Simulation summary

At the r2SCAN+rVV10 level, a (20-1) slab of monoclinic Hf₄ON (P2/m) shows a surface energy of 2.27 J/m².
According to r2SCANh, tetragonal Zn₂OS (I-42d) has a formation energy of -1.28 eV per atom.
At the RPA, on RPBE's structures level, a (112) slab of tetragonal HfRhCu₂ (I4/mmm) shows an adsorption energy of OH in the RPA of -1.25 eV, an adsorption energy of O in the RPA of -0.97 eV and an adsorption energy of O less that of OH in the RPA of 0.28 eV.
At the DFT-r2SCAN level, rhombohedral Mn₂Pd₄AlSn (R-3m) shows a shear modulus of 45 GPa and a Young's modulus of 122 GPa.
According to DFT-r2SCAN, MgIn2GeN4 (Pc) has a volume of 13.5 Å³ per atom.
At the r2SCAN+rVV10 level, a (001) slab of tetragonal Bi₃O₂S₃ (I4/mmm) shows a semilocal electron affinity of 4.22 eV and a semilocal ionisation energy of 4.74 eV.
At the DFT-HSE06 level, monoclinic Ag₄ZnSi₂S₇ (Cc) shows a net magnetic moment of 0.00 μB per atom.
According to DFT-r2SCAN, orthorhombic CaNi₄O₆ (Cmcm) has a bulk modulus of 182 GPa.
According to DFT-r2SCAN, trigonal MgRu₂O₆ (P-31m) has a net magnetic moment of 0.00 μB per atom.
According to r2SCAN+rVV10, a (101) slab of monoclinic P₄Se₄ (P2₁/c) has a surface energy of 0.20 J/m².
At the DFT-r2SCAN level, trigonal ThZrRe₄ (P-3m1) (spin polarization neglected) shows a bulk modulus of 231 GPa.
According to DFT-r2SCAN, a (114) slab of ZrAl3-type Pd₃Tl has a work function of 4.67 eV.
According to r2SCAN+rVV10, orthorhombic Th₃Ni (Cmcm) has a density of 11.84 g/cm³, an energy above competing phases of -7 meV/atom, a cohesive energy of 6.21 eV/atom and a states at Fermi level of 0.95 per eV per atom.
According to DFT-r2SCAN, the (10-2) surface of Mg6Ag3Cd (P21/m) has a surface energy of 0.83 J/m².
At the r2SCAN+rVV10, against HSE06's band edges level, Ti_V in monoclinic vanadium pentoxide (C2/m) shows a defect's donor level, below the conduction-band bottom of 1.67 eV, a defect's acceptor level, above the valence-band top of 1.47 eV, a defect's deepest level, from the nearer band edge of 1.47 eV, a peak of the defect's emission of 0.75 eV and a defect's classical barrier to capture of 0.13 eV.
At the DFT-HSE06 level, orthorhombic Mg₂ZnO₃ (Immm) shows a calculated band gap of 4.76 eV.
At the a learned potential, quasi-harmonic to first order, on a structure that the potential relaxed and DFT didn't level, monoclinic Sc₂WC₂ (C2/c) shows a mean linear thermal expansion at 300 K by a learned potential of 5.8 10⁻⁶/K, a mean linear thermal expansion from 300 to 1000 K by a learned potential of 7.0 10⁻⁶/K, a mean Grüneisen parameter at 300 K by a learned potential of 1.18 and a thermal pressure coefficient at 300 K by a learned potential of 2.71 MPa/K.
According to r2SCAN, against HSE06's band edges, interstitial F in Sr3Ga2O6 (I4/mmm) has a defect's deepest level, from the nearer band edge of 0.51 eV and a defect's acceptor level, above the valence-band top of 0.51 eV.
At the DFT-HSE06 level, a neutral S vacancy in Ag2HgSnSeS3 (Pc) shows a change of the net moment by a vacancy of 0.00 μB.
According to DFT-r2SCAN, tetragonal LiZn₁₂ (I4/mmm) has a net magnetic moment of 0.00 μB per atom.
According to DFT-r2SCAN, SnIrSe (Pbca) has a shear modulus of 83 GPa and a Young's modulus of 205 GPa.
According to DFT-r2SCAN, orthorhombic La₂ZrO₅ (Pnma) has a density of 5.65 g/cm³ and a cohesive energy of 7.21 eV/atom.
According to r2SCANh, monoclinic HoZn₁₆Hf₇O₃₂ (C2/m) (remark: 4f moments left out) has a net magnetic moment of 0.00 μB per atom.
At the r2SCAN+rVV10 level, a (100) slab of monoclinic Cu₂ZnSiSe₂S₂ (C2) shows a semilocal electron affinity of 3.47 eV and a semilocal ionisation energy of 4.74 eV.
According to HSE06 with spin-orbit coupling, monoclinic Ag₂TiTe₃ (C2/m) has an excess of the least direct gap over the band gap by HSE06 with spin-orbit coupling of 0.22 eV and a narrowing of HSE06's band gap by spin-orbit coupling of 0.04 eV.
At the BEEF-vdW, on RPBE's structures level, a (001) slab of tetragonal YMnB (P4/nmm) shows an adsorption energy of O by BEEF-vdW of -2.75 eV.
At the derived from HSE06, and from the study of self-trapping (r2SCAN+rVV10, with the carrier's self-interaction removed), with any spin-orbit correction level, cubic Cs₂LiSbCl₆ (Fm-3m) shows a calculated band gap, with any spin-orbit shift, less the depth of the self-trapped hole's level of 1.64 eV.
At the r2SCAN+U level, monoclinic CdMn₁₅O₄F₂₄ (Cm) shows a net magnetic moment of 0.00 μB per atom.
According to DFT-r2SCAN, a (01-12) slab of rhombohedral Dy₂Cu₁₂Ga₅ (R-3m) has a surface energy of 1.46 J/m².
At the DFT-r2SCAN level, Ta4Nb2W3 (P-3m1) shows a net magnetic moment of 0.00 μB per atom.
At the DFT-r2SCAN level, a (211) slab of B27 titanium monosilicide shows a surface energy of 1.85 J/m².
According to r2SCAN+rVV10, orthorhombic LaAu (Cmcm) has a shear modulus of 18 GPa and a Young's modulus of 51 GPa.